DFT results

dissociation of adsorbed Si₃H₈ into adsorbed SiH₃SiH₂SiH₂ and H on Ni/Si-terminated NiSi(111) with 6.9 preadsorbed Cl atoms per nm², 1.16 nm² cell
functional: optB88-vdW//rev-vdW-DF2
remark: the same calculation in rev-vdW-DF2 missed its lab check on clean surfaces' barriers; any barrier to entering the layer is left out
transition-state energy relative to the gas-phase reactant: -0.18 eV

N₂O* → NO* + N* on Rh(111) precovered with 9.9 O/nm², 1.01 nm² cell
functional: RPBE//rev-vdW-DF2
remark: the barrier may be far too high, as the path may not begin at the reactant's lowest pose; the layer rearranges into a higher form than its reference, and a lower one may exist; the search may have missed a lower arrangement of the layer; the saddle is mainly another motion than the bond's breaking
transition-state energy relative to the gas-phase reactant: 1.95 eV

reaction IrCp(CO)2* → Ir(cyclo[CCHCHCHCH])(CO)2* + H* on Ir(211) precovered with 7.7 CO per nm², 1.82 nm² cell
functional: optB88-vdW//rev-vdW-DF2
remark: the same calculation in rev-vdW-DF2 missed its lab check on clean surfaces' barriers
transition-state energy relative to the gas-phase reactant: -1.94 eV
TS energy shift, covered minus clean surface, gas-referenced: 2.09 eV

SiHCl₃(a) → SiCl₃(a) + H(a) on Si-terminated NiSi₂(111) predosed to a coverage of 8.7 Cl atoms/nm², 1.15 nm² cell
functional: RPBE//rev-vdW-DF2
remark: the barrier may be too high, as the path starts above the reactants' lowest state; the surface itself rearranges; the layer rearranges into a higher form than its reference, and a lower one may exist
transition-state energy relative to the gas-phase reactant: 3.83 eV

bond cleavage in SiI₃OCH₃* to yield CH₃O* and SiI₃* on the Si-terminated HfSi(210) slab (bulk cell with b < c < a)
functional: r2SCAN+rVV10//rev-vdW-DF2
remark: the same calculation in rev-vdW-DF2 missed its lab check; the path may rise further; it probably has a faster way to split; only an estimate, as no saddle converged
transition-state energy relative to the gas-phase reactant: -2.39 eV

SiH₂I₂(a) → SiH₂I(a) + I(a) on Si-terminated t-MoSi₂(112) predosed to a coverage of 14.5 F atoms/nm², 1.24 nm² cell
functional: RPBE//rev-vdW-DF2
remark: the layer has a lower arrangement that the search missed; the surface itself rearranges; the layer rearranges into a higher form than its reference, and a lower one may exist; may include a further rebuilding of the surface; only an estimate, as no saddle converged
transition-state energy relative to the gas-phase reactant: 5.84 eV
TS energy shift, covered minus clean surface, gas-referenced: 5.48 eV

reaction Ru(CH3)Cp(CO)2* → Ru(CH3)Cp(CO)* + CO* on Ru(0001) precovered with 6.3 CH3 per nm², 1.59 nm² cell
functional: RPBE//rev-vdW-DF2
remark: the layer rearranges into a higher form than its reference, and a lower one may exist; the search may have missed a lower arrangement of the layer; any barrier to entering the layer is left out
transition-state energy relative to the gas-phase reactant: 1.96 eV

dissociation of adsorbed HCHO into adsorbed CH₂ and O on Mo(110) at an EtCp precoverage of 2.3 nm⁻², 1.75 nm² cell
functional: rev-vdW-DF2
remark: this method missed its lab check on clean surfaces' barriers; any barrier to entering the layer is left out
transition-state energy relative to the gas-phase reactant: -1.88 eV